Simulation summary

When VCrO₂ in R3̄m (moments aligned in the same direction) is calculated with HSE, the largest local magnetic moment (spin contribution) is 3.434 μB.

When NaPbTiBiO₆ in F4̄3m is calculated with MACE-MPA-0 (machine-learned potential), the softest optical mode frequency at q = 0 (negative if unstable) is -156.8 cm-1.

When Rb4ZnCdGeSn in Cm (Cm order with 50% unlike pairs) is calculated with HSE (remark: doubtful: it includes the strain energy of another functional's geometry), the ΔE relative to the Cm ordered structure (100% unlike pairs) is 3.011 meV per atom.

When Fe2Co3 in P3m1 (-1% uniaxial strain along [0001]) is calculated with r²SCAN, the net magnetization is 2.18 μB per atom.

We ran GGA-PBEsol on HfNb2P in Cmcm (at 10 GPa) and found that its V/N is 16.2 Å3/atom.

When CsGeBiCl₆ in P312 is calculated with HSE, the V/N is 37.3 Å3/atom.

We ran rVV10 on ordered Mg₀.₅Cd₀.₂₅Zn₀.₂₅Se in Cm and found that its computed minimum vertical band gap is 1.223 eV.

We ran WC on ZrAgZn₂ in Fm3̄m and found that its average DOS within approximately ±0.2 eV of the Fermi level is 0.457 states/eV per atom and its mean carrier speed at the Fermi energy is 5.017 10⁵ m/s.